First-principles data

transition-state theory on ωB97M-V//r2SCAN+rVV10 run on a-SiO₂ slab with 4.1 surface OH per nm², reaction O-[C5H13O2Si]* + MoO2Cl2 → O-MoOCl2(O[C5H13O2Si])* at a full inhibitor layer of trimethoxy(propyl)silane (bound by Si(nPr)(OMe)3 + H* → SiC5H13O2* + CH4O; 2.8 per nm²), less one molecule per cell,, 1.45 nm² cell, gas at 10 Pa (remark: not checked against measurements; from a constrained structure, not a true saddle; one patch of a glass that a learned potential made; the product can fall back, so it assumes a further step that takes 1 s; the slab has a lower form; the true top may be higher; with estimated vibrations) finished: log10 of net reaction events per site per second at 250 °C, disregarding competing reactions = -11.8, log10 of net reaction events per site per second at 400 °C, disregarding competing reactions = -12.2, log10 of net reaction events per site per second at 550 °C, disregarding competing reactions = -12.5